{"compound": "GaAuLi2", "space_group": "F-43m, #216", "method": "r2SCAN", "shear modulus [GPa]": 32, "Young's modulus [GPa]": 83}
{"compound": "NdO2H2F", "space_group": "P2_1/m, #11", "method": "G0W0@r2SCAN", "remark": "4f levels left out", "calculated excess of the least direct gap over the band gap by G0W0, before the exciton [eV]": 0.00}
{"compound": "Zr2Se3S3", "space_group": "Pm, #6", "method": "rev-vdW-DF2", "volume [Å³ per atom]": 22.8}
{"compound": "SrBi4Ti4O15", "space_group": "Cmc21", "method": "G0W0 with the Bethe-Salpeter equation (from r2SCAN)", "calculated optical gap by G0W0 and the Bethe-Salpeter equation [eV]": 3.87, "energy of the lowest direct exciton by G0W0 and the Bethe-Salpeter equation [eV]": 3.94, "calculated binding energy of the exciton that the optical gap counts [eV]": 0.46}
{"compound": "Sb3Se2(0001)", "space_group": "R-3m, #166", "method": "r2SCAN+rVV10", "surface energy [J/m²]": 0.28}
{"compound": "C4N4Te", "space_group": "P2_12_12_1, #19", "method": "r2SCAN", "magnetic moment [μB per atom]": 0.00}
{"compound": "Mg3Se4O10Cl2", "space_group": "C2/m, #12", "method": "r2SCAN+U", "volume [Å³ per atom]": 15.1}
{"compound": "BeCd3Te4", "space_group": "P-43m, #215", "method": "Boltzmann equation in r2SCAN", "share of the lattice thermal conductivity that is tunnelling between modes at 300 K by the Boltzmann equation in r2SCAN [%]": 1.99, "ratio of the best direction's lattice thermal conductivity to the worst's at 300 K by the Boltzmann equation in r2SCAN": 1.00, "lattice thermal conductivity in r2SCAN at 300 K in the worst direction [W/(m K)]": 4.71, "mean width of the phonons, as a share of their frequency, at 300 K by the Boltzmann equation in r2SCAN [%]": 1.20, "mean lattice thermal conductivity at 300 K by the Boltzmann equation in r2SCAN [W/(m K)]": 4.71}